Crystal	System	Theory	Pd–N_ring bond distance [Å]	Length of the Pd–O(aqua) bond [Å]
[Pd(C$_{3}$H$_{4}$N$_{2}$)$_{2}$(H$_{2}$O)$_{2}$]2+ cation in aqueous media	square planar, singlet, ligand bound by 2 ring N, protonated at ring N ×2; ligand, in any protonation state: imidazole	B3LYP-D4/C-PCM with no outer waters	1.985	2.091